crystal  space group  system  method  remark  surface energy per unit area [J m⁻²]
Al4 Ir5 Zn1(110) surface  P4/mmm, No. 123  film thickness 8.4 Å  GAM  doubtful: it includes the strain energy of another functional's geometry  2.5
Ir1 Rh2 Zn3 Zr3(10-10) surface  P-62m, No. 189  film thickness 18.8 Å  hybrid DFT (HSE06)  doubtful: it includes the strain energy of another functional's geometry  1.8
In3Al2PSb4  Cm  (010) surface, 6.6 Å film  DFT (r2SCAN)  -  0.5
Ag1 Ba1 Bi1(100) surface  P4/nmm, No. 129  film thickness 5.0 Å  DFT (PBEsol)  -  0.6
In3 Pd1 Sc4(110) surface  P4/mmm, No. 123  film thickness 9.3 Å  hybrid DFT (HSE06)  doubtful: it includes the strain energy of another functional's geometry  1.1
Cd1 K1 Na1 S4 Sn1(100) surface  I-4, No. 82  film thickness 7.0 Å  SCAN+rVV10  doubtful: it includes the strain energy of another functional's geometry  0.4
P1 Sb1 Sn1 Zn1(010) surface  Cc, No. 9  film thickness 12.7 Å  TM  doubtful: it includes the strain energy of another functional's geometry  0.6
Hf2In4Ga  P4/mbm  (100) surface, 15.0 Å film  DFT-LDA  doubtful: it includes the strain energy of another functional's geometry  1.6
Ga2 Ti1 Zr2(101) surface  P4/mbm, No. 127  film thickness 9.9 Å  PET-OMat-S (machine-learned potential)  -  1.8
Ir1 Mg6 Pd2(0001) surface  P-3m1, No. 164  film thickness 8.5 Å  DFT (PBEsol)  -  1.0
hexagonal LaH3O3(0001) surface  -  film thickness 9.5 Å  MS1  -  0.5
Pd4 Sc1 Sn2 Y1(11-20) surface  R-3m, No. 166  film thickness 9.3 Å  DFT-LDA  doubtful: it includes the strain energy of another functional's geometry  1.5
FeCo2  P-3m1  (11-20) surface, 7.9 Å film  EAM (force field)  -  1.9
I3 Tl1(010) surface  Pnma, No. 62  film thickness 12.4 Å  PET-OMAD-S (machine-learned potential)  -  0.1
Cl1 Fr2 H1(11-20) surface  R-3m, No. 166  film thickness 14.2 Å  hybrid DFT (HSE06)  -  0.2
ordered Cd0.8Hg0.2S0.2Te0.8(11-20) surface  R3m, No. 160  film thickness 6.8 Å  DFT (PBEsol)  -  0.3
Y3PdAg2  P4/mmm  (110) surface, 7.5 Å film  optB86b-vdW  doubtful: it includes the strain energy of another functional's geometry  1.2
Ag2 As1 S4 Tl1(100) surface  I222, No. 23  film thickness 10.0 Å  DFT (r2SCAN)  doubtful: the cells may differ in a second way, such as a distortion that only some of them made, so their differences needn't come from the stated change  0.2
Mo1 N1 Nb1(100) surface  P4/nmm, No. 129  film thickness 7.7 Å  DFT (PBEsol)  -  3.3
Ag3 Zr2(110) surface  I4/mmm, No. 139  film thickness 9.5 Å  DFT-LDA  doubtful: it includes the strain energy of another functional's geometry  1.7
Co3 Ti4(0001) surface  P6_3/m, No. 176  film thickness 4.2 Å  SevenNet-0 (machine-learned potential)  -  1.3
Mg2Zn3Se2Te3  R3m  (11-20) surface, 8.5 Å film  MACE-MPA-0+D3(BJ) (machine-learned potential)  -  0.4
F6 Sb1 Tl1(100) surface  C2/m, No. 12  film thickness 15.3 Å  HSE12s  doubtful: it includes the strain energy of another functional's geometry  0.0
L10 VRh(110) surface  -  film thickness 3.8 Å  HISS  doubtful: it includes the strain energy of another functional's geometry  2.7